With rev-vdW-DF2, we obtain for the reaction Si3H8* + Cl* → SiH3SiH2SiH2* + HCl* on Si-terminated NbSi2(10-12) (remark: this method missed its lab check; a lower path, on which other bonds change too, may exist) an energy barrier measured from the isolated adsorbed reactants of 1.94 eV.
With transition-state theory on r2SCAN+rVV10, we obtain for the reaction OH* + CF3C2H4SH → C3H4F3S* + H2O on methyl-terminated amorphous SiO2 with residual OH (2.8 Si-CH3 and 1.4 OH per nm²), a model of SiOCH (in-plane cell area 1.45 nm², pressure of the gas 10 Pa) (remark: not checked against measurements; one patch of a glass that a learned potential made; the slab may have a lower form) an Arrhenius-form activation energy for release of the gaseous product from the surface at 250 °C of 0.25 eV, a log10(ν_des / s⁻¹) of the gaseous product at 250 °C of 14.4 and a log10[k_des(product) (s⁻¹)] at 250 °C of 11.9.
With PBEsol, we obtain for Rh/W(110), single adatom at a close-packed step an energy at the lower step edge relative to the terrace of -0.188 eV.
With r2SCAN+rVV10, we obtain for ferroelectric t-KNbO3(001) (P4mm) between (001)-oriented iridium plates with no voltage across them (17 cation planes thick, ending in NbO2, fcc Ir strained to fit the film, abrupt single-domain model, planes counted from the interface that the polarization points away from) (remark: not checked against measurements) an out-of-plane polar displacement of cations relative to anions in cation layer 7 of 0.11 Å, an out-of-plane polar displacement of cations relative to anions in cation layer 8 of 0.06 Å, an out-of-plane polar displacement of cations relative to anions in cation layer 9 of 0.11 Å, an out-of-plane polar displacement of cations relative to anions in cation layer 10 of 0.06 Å, an out-of-plane polar displacement of cations relative to anions in cation layer 11 of 0.11 Å and an out-of-plane polar displacement of cations relative to anions in cation layer 12 of 0.06 Å.
With LDA, we obtain for polar orthorhombic (Pca21) ZrO2 with Ca on 3.12% of the cation sites and Nb on 6.25% of the cation sites (stress-free, one quasi-random Zr29Nb2CaO64 cell, single domain, axis 1 the long one and 3 along the polarization as counted from fluorite) (remark: not checked against measurements) a d33 of -3.4 pm/V, a d31 of -1.1 pm/V, a d32 of -2.9 pm/V, a d15 of -1.9 pm/V, a d24 of 9.7 pm/V and an effective piezoelectric coefficient d33,f of a clamped film along c of -4.80 pm/V.
Calculations on the reaction O(surface) + 2 HF(g) → 2 F(surface) + H2O(g) on reconstruction of the F-bearing fluorinated (-111) facet of m-ZrO2, with 3.0 O removed per nm² and 2 F put in place of each (A = 1.33 nm² per surface cell) with rev-vdW-DF2//r2SCAN+rVV10 (remark: not checked against measurements; a rebuilt layer, which a real surface needn't reach) yield a mean ΔE_rxn from zero up to this coverage of -1.13 eV and a ΔE_r averaged over the coverage interval starting at 2.3 nm⁻² and ending at this coverage of -0.84 eV.
With PBE0-D3(BJ)//ωB97X-D3(BJ), we obtain for the gas-phase dissociative electron attachment e⁻ + TiCp(OMe) → TiCp⁻ + OCH3 (remark: not checked against measurements; a ground state's spin is unsure) a thermodynamic threshold (T = 0 K) of 4.50 eV.
Calculations on fcc rhodium (111) surface with one adsorbed oxygen atom per cell (100 Å² surface supercell) with r2SCAN + Boltzmann transport (remark: this method missed its lab check) yield a non-specularity 1 − p of electron scattering (0 if specular) of 0.783, a resistivity increase due to surface scattering times film thickness, per surface, for thick films of 4.06 μΩ cm nm, an effective diffuse-scattering area per defect of 15.0 Å² and a rise in ρd above the clean-surface value, normalised to one defect per nm² of 0.78 μΩ cm nm.